Compound & Space group & System & Functional & Calculated band-gap energy [eV] \\
\hline
KAg2YCl6 & R-3 & on the lattice of KAg2BiCl6 & r²SCAN0 & 5.80 \\